DFT results

1. zinc blende AlN with Zn on 33.3% of the cation sites and V on 16.7% of the cation sites, stress-free, one quasi-random Al24Zn16V8N48 cell: DFT (LDA) (remark: not checked against measurements) ΔE relative to wurtzite 6.3 meV per formula unit
2. vacancy-compensated ZB Ga0.75Sc0.25N (2.08% of cation sites and 2.08% of N sites vacant), zero pressure, one Ga35Sc12N47 SQS: r2SCAN+rVV10 (remark: not checked against measurements) ΔE relative to wurtzite 66.0 meV per formula unit
3. Al0.75Sc0.25N in the NaCl (B1) structure containing 2.08% yttrium on the metal sites, zero pressure, one Al35Sc12YN48 SQS: r2SCAN+rVV10 (remark: this method missed its lab check) ΔE relative to wurtzite 170.2 meV per formula unit
4. Ge-doped zinc-blende GaN (6.25% of cation sites) with 2.08% compensating cation vacancies, zero pressure, one Ga44Ge3N48 SQS: DFT-PBEsol (remark: not checked against measurements) ΔE relative to wurtzite 15.7 meV per formula unit
5. AlN in the flat-layer P6_3/mmc-type hexagonal structure (planarity imposed), 33.3% of cation sites occupied by Y, zero pressure, one Al32Y16N48 SQS: DFT-PBEsol (remark: not checked against measurements) ΔE relative to wurtzite 166.5 meV per formula unit
6. layered hexagonal (held flat) ZnO with Li on 8.33% of the cation sites and Ga on 8.33% of the cation sites, stress-free, one quasi-random Zn40Li4Ga4O48 cell: r2SCAN+rVV10 (remark: not checked against measurements) ΔE relative to wurtzite 70.8 meV per formula unit
7. zinc-blende-type GaN alloyed with Sc at a cation fraction of 41.7%, zero pressure, one Ga28Sc20N48 SQS: r2SCAN+rVV10 (remark: not checked against measurements) ΔE relative to wurtzite 96.3 meV per formula unit
8. Al0.67Sc0.33N in the NaCl (B1) structure containing 4.17% indium on the metal sites, zero pressure, one Al30Sc16In2N48 SQS: DFT (LDA) (remark: the same calculation in r2SCAN+rVV10 missed its lab check) ΔE relative to wurtzite 43.4 meV per formula unit
9. zinc blende AlN with Yb on 4.17% of the cation sites, stress-free, one quasi-random Al46Yb2N48 cell: DFT (r2SCAN) (remark: not checked against measurements) ΔE relative to wurtzite 55.2 meV per formula unit
10. In:AlN (layered hexagonal, held planar, 16.7 cat.% In, full dopant columns along [0001]), no applied stress or strain, modeled with an Al40In8N48 cell: r2SCAN+rVV10 (remark: not checked against measurements) ΔE relative to wurtzite 329.1 meV per formula unit
11. zinc blende Zn0.67Mg0.33O with uncompensated vacancies on 2.08% of the O sites, stress-free, one quasi-random Zn32Mg16O47 cell: DFT (LDA) (remark: not checked against measurements) ΔE relative to wurtzite 22.0 meV per formula unit
12. layered hexagonal (held flat) ZnO with Mg on 8.33% of the cation sites, stress-free, one quasi-random Zn44Mg4O48 cell: r2SCAN+rVV10 (remark: not checked against measurements) ΔE relative to wurtzite 92.0 meV per formula unit
13. GaN in the NaCl (B1) structure containing 41.7% lutetium on the metal sites, zero pressure, one Ga28Lu20N48 SQS: DFT (r2SCAN) (remark: the same calculation in r2SCAN+rVV10 missed its lab check) ΔE relative to wurtzite 349.5 meV per formula unit
14. (Zn, O)-codoped AlN in the layered hexagonal structure (buckling fixed at zero, 8.33% cation and 8.33% anion substitution, respectively), zero pressure, one Al44Zn4N44O4 SQS: DFT-PBEsol (remark: not checked against measurements) ΔE relative to wurtzite 193.9 meV per formula unit
15. Mg+Zr co-substituted rocksalt GaN (cation-site fractions: 16.7% Mg, 16.7% Zr), zero pressure, one Ga32Mg8Zr8N48 SQS: DFT-PBEsol (remark: the same calculation in r2SCAN+rVV10 missed its lab check) ΔE relative to wurtzite 372.9 meV per formula unit
16. Mg+Ta co-substituted rocksalt AlN (cation-site fractions: 8.33% Mg, 4.17% Ta), zero pressure, one Al42Mg4Ta2N48 SQS: DFT-PBEsol (remark: the same calculation in r2SCAN+rVV10 missed its lab check) ΔE relative to wurtzite 164.2 meV per formula unit
17. Ca+Si co-substituted rocksalt AlN (cation-site fractions: 8.33% Ca, 8.33% Si), zero pressure, one Al40Ca4Si4N48 SQS: DFT (LDA) (remark: the same calculation in r2SCAN+rVV10 missed its lab check) ΔE relative to wurtzite 227.7 meV per formula unit
18. Ti-doped zinc-blende ZnO (2.08% of cation sites) with 2.08% compensating cation vacancies, zero pressure, one Zn46TiO48 SQS: HSE06 on r2SCAN+rVV10 geometries (remark: not checked against measurements) ΔE relative to wurtzite 25.0 meV per formula unit
19. sodium-substituted zincblende Zn0.67Mg0.33O with a cation-site dopant fraction of 4.17% balanced by vacancies at 2.08% of the oxygen positions, zero pressure, one Zn30Mg16Na2O47 SQS: r2SCAN+rVV10 (remark: not checked against measurements) ΔE relative to wurtzite 35.3 meV per formula unit
20. Al0.67Sc0.33N in the NaCl (B1) structure containing 12.5% boron on the metal sites, zero pressure, one Al26Sc16B6N48 SQS: DFT (LDA) (remark: the same calculation in r2SCAN+rVV10 missed its lab check) ΔE relative to wurtzite 55.5 meV per formula unit
21. ZnO with 4.17% cation-site Sc doping compensated by 2.08% cation-site vacancies in the layered-hexagonal (h-BN-type) phase, layers held planar, zero pressure, one Zn45Sc2O48 SQS: DFT-PBEsol (remark: not checked against measurements) ΔE relative to wurtzite 91.4 meV per formula unit
22. Al0.75Sc0.25N in the NaCl (B1) structure containing 50% gallium on the metal sites, zero pressure, one Ga24Sc12Al12N48 SQS: DFT (LDA) (remark: the same calculation in r2SCAN+rVV10 missed its lab check) ΔE relative to wurtzite 327.7 meV per formula unit
23. (Mg, Hf) co-doped layered hexagonal GaN with 25% Mg and 25% Hf on the cation sites, layers held flat, zero pressure, one Ga24Mg12Hf12N48 SQS: DFT (LDA) (remark: not checked against measurements) ΔE relative to wurtzite 100.6 meV per formula unit
24. zinc blende AlN with Ca on 16.7% of the cation sites and Ta on 8.33% of the cation sites, stress-free, one quasi-random Al36Ca8Ta4N48 cell: DFT-PBEsol (remark: not checked against measurements) ΔE relative to wurtzite 110.2 meV per formula unit